First-principles data

Ba2EuSbO6 (Fm-3m) was studied in r2SCAN, where its absolute difference between majority- and minority-spin VBM energies equals 0.65 eV and its absolute difference between majority- and minority-spin CBM energies equals 3.70 eV.

Ba4Ir3O10 (P21/c) was studied in r2SCAN, where its volume-normalized absorption cross section of a small nanosphere in water (400–700 nm) equals 4.4 μm²/μm³ and its volume-normalized absorption cross section of a small nanosphere in water (700–1350 nm) equals 12 μm²/μm³.

BaAg2P4 (Fddd) was studied in r2SCAN, where its d_NN(P–P) equals 2.16 Å, its shortest Ag–P distance equals 2.55 Å and its shortest Ba–P distance equals 3.26 Å.

In2WO6 (P212121) was studied in r2SCAN, where its per-atom electron population of the occupied O(2p) states equals 4.9 and its O 2p-band center vs. VBM (occupied states) equals -2.13 eV.

Bi7Ta3O18 (P1) was studied in r2SCAN shifted to the HSE06 gap + spin-orbit coupling, where its energy at which direct absorption first reaches 1 per micrometre equals 3.61 eV, its calculated onset energy in excess of the band gap E_g equals 0.27 eV, its energy at which direct absorption first reaches 10 per micrometre equals 3.99 eV, its direct contribution to the absorption coefficient at 589 nm equals 0.00 per μm and its ideal PCE at 0.5 μm absorber thickness (direct transitions only) equals 0.9 %.

SrPd4GaSn2 (R-3m) was studied in r2SCAN, where its average net Bader charge per Sr atom equals 1.42 e, its average net Bader charge per Pd atom equals -0.69 e, its average net Bader charge per Ga atom equals 0.64 e and its average net Bader charge per Sn atom equals 0.35 e.

Within r2SCAN + spin-orbit coupling, RbO2H2F (P-421m) is found to have a valence-band spin splitting of 0.00 meV and a magnitude of the conduction-band spin splitting of 0.00 meV.

TiRhIrGe (I-4m2) was studied in r2SCAN, where its mean ε2 over 800–2500 nm (interband only, no Drude term) equals 27.